First-principles data

When the silicon dangling-bond defect with one germanium, one oxygen and one silicon neighbor close to the interface of SiO2 on Si0.5Ge0.5(001) strained to the silicon lattice constant (0.7 Å into the Si0.5Ge0.5 from interface 2, total charge -1, reaction: Si-H → H in one of that atom's back bonds) is calculated with DFT-r2SCAN (remark: one path at one site in one model; a carrier stays in the bands, so the reacting atoms have another charge; only H's modes are counted, with one too many at the saddle; the same calculation in HSE06 missed its lab check), the ZPE correction to the forward barrier (H) is -0.053 eV, the zero-point energy of the transition state minus that of the reactant state, with deuterium is -0.037 eV, the ZPE correction to the reverse activation energy (H) is -0.013 eV, the ΔZPE‡_rev (D) is -0.009 eV, the zero-point vibrational energy (ZPVE) correction to the energy of reaction, with H is -0.040 eV and the zero-point energy contribution to ΔE of reaction, with deuterium is -0.029 eV.
When an N vacancy near the interface of Si3N4 on the polar faces of Al0.25Ga0.75N (3.9 Å into the Al0.25Ga0.75N from interface 1, the metal face, (0001), of Al0.25Ga0.75N against Si3N4, total charge +1, reaction: the N vacancy + H2 → 2 H on its cations) is calculated with DFT-r2SCAN (remark: one path at one site in one model; only H's modes are counted; not checked against measurements), the ZPE correction to the forward barrier (H) is -0.088 eV, the zero-point energy of the transition state minus that of the reactant state, with deuterium is -0.062 eV, the ZPE correction to the reverse activation energy (H) is -0.008 eV, the ΔZPE‡_rev (D) is -0.006 eV, the zero-point vibrational energy (ZPVE) correction to the energy of reaction, with H is -0.080 eV and the zero-point energy contribution to ΔE of reaction, with deuterium is -0.056 eV.
We ran DFT-r2SCAN on a near-interface Ge dangling bond with three Ge back-bonds at SiO2/Ge(001) (1.1 Å into the Ge from interface 2, total charge +1, reaction: Ge-H → bare Ge + H in a nearby bond) (remark: one path at one site in one model; the products have a lower arrangement; a carrier stays in the bands, so the reacting atoms have another charge; only H's modes are counted; not checked against measurements) and found that its ZPE correction to the forward barrier (H) is -0.059 eV, its zero-point energy of the transition state minus that of the reactant state, with deuterium is -0.042 eV, its ZPE correction to the reverse activation energy (H) is -0.054 eV, its ΔZPE‡_rev (D) is -0.038 eV, its zero-point vibrational energy (ZPVE) correction to the energy of reaction, with H is -0.005 eV and its zero-point energy contribution to ΔE of reaction, with deuterium is -0.004 eV.
We ran DFT-r2SCAN on an O vacancy near the interface of Al2O3 on As-terminated In0.5Ga0.5As(001) (2.8 Å into the amorphous Al2O3 from interface 1, the upper As-terminated (001) face of In0.5Ga0.5As against Al2O3, total charge 0, reaction: the O vacancy + H2 → 2 H on its cations) (remark: one path at one site in one model; only H's modes are counted; not checked against measurements) and found that its ZPE correction to the forward barrier (H) is -0.004 eV, its zero-point energy of the transition state minus that of the reactant state, with deuterium is -0.002 eV, its ZPE correction to the reverse activation energy (H) is -0.023 eV, its ΔZPE‡_rev (D) is -0.016 eV, its zero-point vibrational energy (ZPVE) correction to the energy of reaction, with H is 0.019 eV and its zero-point energy contribution to ΔE of reaction, with deuterium is 0.013 eV.
When a regular In-O bond near the interface of Al2O3 on In-terminated InP(001) (0.5 Å into the amorphous Al2O3 from interface 1, the upper cation-terminated (001) face of InP against Al2O3, total charge 0, reaction: In-O + H2 → In-H + H-O) is calculated with DFT-r2SCAN (remark: one path at one site in one model; the bonds that change differ from those named; may include a change elsewhere in the stack; only H's modes are counted; not checked against measurements), the ZPE correction to the forward barrier (H) is -0.053 eV, the zero-point energy of the transition state minus that of the reactant state, with deuterium is -0.037 eV, the ZPE correction to the reverse activation energy (H) is -0.106 eV, the ΔZPE‡_rev (D) is -0.075 eV, the zero-point vibrational energy (ZPVE) correction to the energy of reaction, with H is 0.054 eV and the zero-point energy contribution to ΔE of reaction, with deuterium is 0.038 eV.
When a normal Si-Si bond near the interface between SiO2 and Si0.75Ge0.25(001) strained to the Si lattice constant (1.5 Å into the Si0.75Ge0.25 from interface 1, total charge 0, reaction: Si-Si + H2O → Si-OH + H-Si) is calculated with DFT-r2SCAN (remark: one path at one site in one model; a route with other bond changes is lower; HSE06 and r2SCAN have different tops; only H's modes are counted; not checked against measurements), the ZPE correction to the forward barrier (H) is -0.164 eV, the zero-point energy of the transition state minus that of the reactant state, with deuterium is -0.116 eV, the ZPE correction to the reverse activation energy (H) is -0.071 eV, the ΔZPE‡_rev (D) is -0.050 eV, the zero-point vibrational energy (ZPVE) correction to the energy of reaction, with H is -0.093 eV and the zero-point energy contribution to ΔE of reaction, with deuterium is -0.066 eV.
We ran DFT-r2SCAN on an O vacancy near the interface of SiO2 on the polar faces of Al0.25Ga0.75N (3.0 Å into the amorphous SiO2 from interface 1, the metal face, (0001), of Al0.25Ga0.75N against SiO2, total charge 0, reaction: Si-Si + H2 → Si-H + H-Si) (remark: one path at one site in one model; only H's modes are counted, with one too many at the saddle; not checked against measurements) and found that its ZPE correction to the forward barrier (H) is -0.086 eV, its zero-point energy of the transition state minus that of the reactant state, with deuterium is -0.061 eV, its ZPE correction to the reverse activation energy (H) is -0.108 eV, its ΔZPE‡_rev (D) is -0.076 eV, its zero-point vibrational energy (ZPVE) correction to the energy of reaction, with H is 0.022 eV and its zero-point energy contribution to ΔE of reaction, with deuterium is 0.016 eV.
We ran DFT-r2SCAN on a Ge DB backed by three O atoms near the Ge(001)/GeO2 interface (3.7 Å into the amorphous GeO2 from interface 2, total charge 0, reaction: Ge• + H2O → Ge-OH + H) (remark: one path at one site in one model; the released atom ends up bonded, not free; the reactants have a lower arrangement; only H's modes are counted; not checked against measurements) and found that its ZPE correction to the forward barrier (H) is -0.187 eV, its zero-point energy of the transition state minus that of the reactant state, with deuterium is -0.132 eV, its ZPE correction to the reverse activation energy (H) is -0.086 eV, its ΔZPE‡_rev (D) is -0.061 eV, its zero-point vibrational energy (ZPVE) correction to the energy of reaction, with H is -0.102 eV and its zero-point energy contribution to ΔE of reaction, with deuterium is -0.072 eV.
When an O vacancy near the interface of Al-doped HfO2/SiO2 on Si(001) (0.2 Å into the amorphous HfO2 from interface 3, the second interface of SiO2 with HfO2, total charge 0, reaction: the O vacancy + H2 → 2 H on its cations) is calculated with DFT-r2SCAN (remark: one path at one site in one model; may include a change elsewhere in the stack; only H's modes are counted; not checked against measurements), the ZPE correction to the forward barrier (H) is -0.066 eV, the zero-point energy of the transition state minus that of the reactant state, with deuterium is -0.047 eV, the ZPE correction to the reverse activation energy (H) is -0.072 eV, the ΔZPE‡_rev (D) is -0.051 eV, the zero-point vibrational energy (ZPVE) correction to the energy of reaction, with H is 0.007 eV and the zero-point energy contribution to ΔE of reaction, with deuterium is 0.005 eV.
When a C₃≡Si• defect near the nitrided SiO2/4H-SiC interface on the (0001) and (000-1) faces (0.7 Å into the 4H-SiC from interface 1, the Si face, (0001), of 4H-SiC against nitrided SiO2, total charge +1, reaction: Si-H → bare Si + H on a nearby anion) is calculated with DFT-r2SCAN (remark: one path at one site in one model; only H's modes are counted; the same calculation in HSE06 missed its lab check), the ZPE correction to the forward barrier (H) is -0.104 eV, the zero-point energy of the transition state minus that of the reactant state, with deuterium is -0.073 eV, the ZPE correction to the reverse activation energy (H) is -0.189 eV, the ΔZPE‡_rev (D) is -0.134 eV, the zero-point vibrational energy (ZPVE) correction to the energy of reaction, with H is 0.085 eV and the zero-point energy contribution to ΔE of reaction, with deuterium is 0.060 eV.
When the step Ru(acac)2(CO)2* → Ru(acac)2(CO)* + CO* on the (0001) face of ruthenium precovered by 12.6 Si atoms per nm² (1.59 nm² cell, acac: acetylacetonate) is calculated with rev-vdW-DF2 (remark: the layer has a lower arrangement that the search missed; the search may have missed a lower arrangement of the layer; DFT didn't follow the whole path), the zero-point energy correction to the forward activation energy is -0.04 eV.
We ran DFT-r2SCAN on an N dangling bond with three Ga back bonds close to the interface of Al2SiO5 on (0001) GaN (1.0 Å into the GaN from interface 2, the N face, (000-1), of GaN against Al2SiO5, total charge +1, reaction: N-H + H on an anion → bare N + H2) (remark: one path at one site in one model; more than one step, with one saddle converged; only H's modes are counted; not checked against measurements) and found that its ZPE correction to the forward barrier (H) is -0.240 eV, its zero-point energy of the transition state minus that of the reactant state, with deuterium is -0.170 eV, its ZPE correction to the reverse activation energy (H) is -0.021 eV, its ΔZPE‡_rev (D) is -0.015 eV, its zero-point vibrational energy (ZPVE) correction to the energy of reaction, with H is -0.219 eV and its zero-point energy contribution to ΔE of reaction, with deuterium is -0.155 eV.
When a near-interface Si dangling bond with three Si back-bonds at Al2O3/Si(001) (0.5 Å into the Si from interface 2, the lower (001) face of Si against Al2O3, total charge 0, reaction: Si-H + H′2 → Si-H′ + HH′) is calculated with DFT-r2SCAN (remark: one path at one site in one model; only H's modes are counted; the same calculation in HSE06 missed its lab check), the ZPE correction to the forward barrier (H) is -0.049 eV, the zero-point energy of the transition state minus that of the reactant state, with deuterium is -0.035 eV, the ZPE correction to the reverse activation energy (H) is -0.058 eV, the ΔZPE‡_rev (D) is -0.041 eV, the zero-point vibrational energy (ZPVE) correction to the energy of reaction, with H is 0.009 eV and the zero-point energy contribution to ΔE of reaction, with deuterium is 0.006 eV.